First-principles data

| Formula | Case | Theory | Remark | Result |
|---|---|---|---|---|
| Ru(dmbd)(CO)3* → Ru(CH3C(CH)C(CH2)CH3)(CO)3* + H* on Ru(0001) with 7.5 CO nm⁻² preadsorbed | 1.59 nm² cell, dmbd: 2,3-dimethylbutadiene | harmonic transition-state theory on RPBE//rev-vdW-DF2 | the barrier may be too high, as the path starts above the reactants' lowest state; only an estimate, as no saddle converged; may be too fast, as any rise to the separated fragments isn't counted; the reactant is unbound in this method, so this means little | log10 of the forward rate constant in s⁻¹ at 200 °C -2.0; log10 of the forward rate constant in s⁻¹ at 300 °C 0.8; log10 of the forward rate constant in s⁻¹ at 400 °C 2.7 |
| dissociation of adsorbed CH3OH to adsorbed CH2OH and H on Ir(111) with 3.1 preadsorbed acetylacetonate ligands per nm² | 1.61 nm² cell, acac: acetylacetonate | harmonic transition-state theory on RPBE//rev-vdW-DF2 | the layer has a lower arrangement that the search missed; the search may have missed a lower arrangement of the layer | log10 of the forward rate constant in s⁻¹ at 200 °C -10.6; log10 of the forward rate constant in s⁻¹ at 300 °C -6.9; log10 of the forward rate constant in s⁻¹ at 400 °C -4.3; log₁₀ of the reaction probability per gas-surface collision at 300 °C, without blocking by the layer -23.7 |
| reaction Rh(CH2CHCHCH2)(Cp)* + O* → Rh(CH2CHCHCH2)* + cyclo[CH(O)CHCHCHCH]* on Rh(111) | - | harmonic transition-state theory on RPBE//rev-vdW-DF2 | an adsorbate's ring lies on the surface, and has nearly left its metal; a lower path, on which other bonds change too, may exist; only an estimate, as no saddle converged | base-10 logarithm of the per-site forward rate constant in s⁻¹ at 200 °C and unit coverages -4.4; base-10 logarithm of the per-site forward rate constant in s⁻¹ at 300 °C and unit coverages -1.5; base-10 logarithm of the per-site forward rate constant in s⁻¹ at 400 °C and unit coverages 0.6 |
| chlorine-assisted abstraction H2O* + Cl* → HCl* + OH* on Mo(110) precovered with 5.3 Cl per nm² | A = 1.12 nm² | harmonic transition-state theory on optB88-vdW//rev-vdW-DF2 | the same calculation in rev-vdW-DF2 missed its lab check on clean surfaces' barriers; the layer rearranges into a higher form than its reference, and a lower one may exist; the saddle has no imaginary mode on a rigid slab | base-10 logarithm of the per-site forward rate constant in s⁻¹ at 200 °C and unit coverages 3.3; base-10 logarithm of the per-site forward rate constant in s⁻¹ at 300 °C and unit coverages 5.0; base-10 logarithm of the per-site forward rate constant in s⁻¹ at 400 °C and unit coverages 6.2 |
| reaction Ru(acac)2(CO)2* → Ru(acac)(CO)2* + acac* on Al-terminated RuAl(100) precovered with 14.9 Al per nm² | 1.61 nm² cell, acac: acetylacetonate | harmonic transition-state theory on r2SCAN+rVV10//rev-vdW-DF2 | the same calculation in rev-vdW-DF2 missed its lab check on clean surfaces' barriers; the program warned about an electronic state; an adsorbed state may be short-lived; the layer is metastable; DFT didn't follow the whole path; may be too fast, as any rise to the separated fragments isn't counted | log10 of the forward rate constant in s⁻¹ at 200 °C 9.2; log10 of the forward rate constant in s⁻¹ at 300 °C 9.9; log10 of the forward rate constant in s⁻¹ at 400 °C 10.4 |